Compound, System, Functional, Remark, Nuclear quadrupole coupling constant C_Q of ¹⁷O [MHz]
amorphous InGaZnO4 with a low mass density of 5.24 g cm⁻³, "O atom (bonded to 1 In, 1 Ga and 1 Zn at 1.83 to 2.02 Å), quenched, defect-free, sample ID 2", LAK on r²SCAN geometries, such values missed their lab check; a learned potential made the glass, 4.45